Calculated properties

- Cd<sub>2</sub>SeTe [P-6m2]: revPBE near-Fermi-level density of states (DOS, window half-width ≈ 0.2 eV) 0.136 states/eV per atom
- MgZnGaAl<sub>3</sub>O<sub>8</sub> [R3m], ε<sub>biax</sub> = -1.6% in the (0001) plane: PBEsol strain component in the direction normal to (0001) 0.912 %